Simulation summary

With HSE06 hybrid DFT, we obtain for AlC4N2H4Br3 [C2/c] a theoretical bandgap of 3.61 eV.

With r2SCAN meta-GGA, we obtain for SrSc5In3 [P63/mcm] a saturation magnetization of 0.094 T and a P(E_F) of 71 %.

With r2SCAN meta-GGA, we obtain for Y2Pt4Ga3Ge [P-4m2] an atomic volume of 18.2 Å³ per atom.

Calculations on CrMnCoGe [F-43m] with r2SCAN meta-GGA yield a saturation magnetization of 0.48 T and a P(E_F) of 98 %.

With r2SCAN meta-GGA, we obtain for LaY3Rh4 [R-3m] an imaginary part of the interband dielectric function at 0.5 eV of 79, an imaginary part of the interband dielectric function at 0.75 eV of 44, an imaginary part of the interband dielectric function at 1 eV of 30, an imaginary part of the interband dielectric function at 1.25 eV of 22, an imaginary part of the interband dielectric function at 1.5 eV of 17 and an imaginary part of the interband dielectric function at 2 eV of 11.

Calculations on RhPd2Pt9 [P4/mmm] with r2SCAN meta-GGA yield a modulus of rigidity of 69.6 GPa, a Young's modulus E of 191 GPa, a ν of 0.37, a ρ_calc of 18.9 g/cm^3, a K of 246 GPa and a universal anisotropy index A^U of 0.64.

Calculations on recoil-free γ-ray resonance absorption by tin-119 in Na3USn2S6 [C2/m] with r2SCAN meta-GGA yield a Sn Mössbauer isomer shift with respect to CaSnO3 or SnO2 of 3.93 mm/s, a ΔE_Q(Sn) of -0.03 mm/s, a tin electric field gradient (V_zz) of 0.30 ×10²¹ V/m² and an asymmetry parameter η of the Sn EFG tensor of 0.62.

With r2SCAN meta-GGA, we obtain for Ca2SnSbO6 [P21/m] an imaginary part of the interband dielectric function at 3 eV of 0.39 and an imaginary part of the interband dielectric function at 5 eV of 1.6.

Calculations on Ta3O2 [Aem2] with r2SCAN meta-GGA yield a D(E_F) with spin-orbit interaction of 0.05 per eV per atom and a cohesion energy calculated with SO coupling of 7.31 eV/atom.

With r2SCAN meta-GGA, we obtain for Zr5Sn2Ge2 [Cmce] an imaginary part of the interband dielectric function at 0.5 eV of 50, an imaginary part of the interband dielectric function at 0.75 eV of 29, an imaginary part of the interband dielectric function at 1 eV of 26, an imaginary part of the interband dielectric function at 1.25 eV of 28, an imaginary part of the interband dielectric function at 1.5 eV of 21 and an imaginary part of the interband dielectric function at 2 eV of 16.

Calculations on MnIr5Al4 [P4/mmm] with r2SCAN meta-GGA yield a ρλ along the worst axis of 195 ×10⁻¹⁶ Ω m².

With r2SCAN meta-GGA, we obtain for TiNb3Mo [Cm] a ρλ along the worst axis of 9.57 ×10⁻¹⁶ Ω m².